First-principles data

## oxygen substituting for boron next to an adsorbed hydrogen atom in suspended monolayer h-BN
r²SCAN+rVV10+SOC results
remark: the same atoms are lower as another defect; the conduction band edge is a weakly bound state; such values missed their lab check
donor ionization energy (1+/0): 5.73 eV
charge-state transition level (0/1-) under the CBM: 1.74 eV